Simulation summary

trigonal InGa3Te4 in No. 156, +2% biaxial strain in the (0001) plane by MACE-MPA-0+D3(BJ) (machine-learned potential) => energy relative to the unstrained cell 6.054 meV/atom, mean in-plane stress, positive in tension 1.528 GPa
hexagonal NiMoP2 in No. 194, +2.4% uniaxial strain along [0001] by MACE-MPA-0 (machine-learned potential) => energy relative to the unstrained cell 5.413 meV/atom, uniaxial stress, positive in tension 5.279 GPa
tetragonal Zr3TiO8 in No. 121, -1% biaxial strain in the (001) plane by PET-OMat-S (machine-learned potential) => energy relative to the unstrained cell 3.317 meV/atom, mean in-plane stress, positive in tension -4.760 GPa
monoclinic NbAs2 in No. 12, +3% shear strain between [010] and [100] by CHGNet 0.3.0 (machine-learned potential) => energy relative to the unstrained cell 1.141 meV/atom, shear stress 0.700 GPa
beta-GeTe, +3% biaxial strain in the (001) plane by MACE-MPA-0 (machine-learned potential) => energy relative to the unstrained cell 20.04 meV/atom, mean in-plane stress, positive in tension 3.661 GPa
perovskite BaSnO3, +2.4% biaxial strain in the (110) plane, other dimensions held by DFT-PBEsol => energy relative to the unstrained cell 16.43 meV/atom, mean in-plane stress, positive in tension 7.625 GPa
orthorhombic TaWMo2P4 in No. 38, +2% biaxial strain in the (001) plane by PET-OMat-S (machine-learned potential) => energy relative to the unstrained cell 16.01 meV/atom, mean in-plane stress, positive in tension 8.270 GPa
In2AlN3 in Imm2, -3.6% uniaxial strain along [001] by SevenNet-l3i5+D3(BJ) (machine-learned potential) => energy relative to the unstrained cell 4.953 meV/atom, uniaxial stress, positive in tension -3.078 GPa
Ga4PBi2Sb in I-42m, +4.5% uniaxial strain along [001], other dimensions held by DFT-PBEsol => energy relative to the unstrained cell 12.43 meV/atom, uniaxial stress, positive in tension 3.260 GPa
tetragonal Al5P2As3 in No. 119, +2% uniaxial strain along [100], other dimensions held by MACE-MPA-0 (machine-learned potential) => energy relative to the unstrained cell 4.100 meV/atom, uniaxial stress, positive in tension 2.914 GPa
tetragonal GaAlP2 in No. 115, +0.5% biaxial strain in the (001) plane by GFN1-xTB (tight binding) => energy relative to the unstrained cell 0.326 meV/atom, mean in-plane stress, positive in tension 0.478 GPa
orthorhombic Pb4S3Se in No. 65, +3% biaxial strain in the (001) plane, other dimensions held by hybrid DFT (HSE06) (remark: doubtful: it includes the strain energy of another functional's geometry) => energy relative to the unstrained cell 32.74 meV/atom